Hf4PtPd [P4/mmm] by rMS-RPBEl => computed energy band gap 0.00 eV